Calculated properties

Ca2MnPt2 (space group Immm) was studied in r²SCAN, where its gain of a non-collinear order over the lowest collinear one equals 0.0 meV per magnetic atom, its gain of a non-collinear order with the crystal held equals 0.0 meV per magnetic atom, its gain of a non-coplanar order over the lowest flat or collinear one equals 0.0 meV per magnetic atom, its gain of the lowest order found, collinear or not, over the try's own equals 0.0 meV per magnetic atom, its net moment per magnetic atom with spins free to turn equals 0.00 μB and its magnetisation with spins free to turn equals 0.00 T.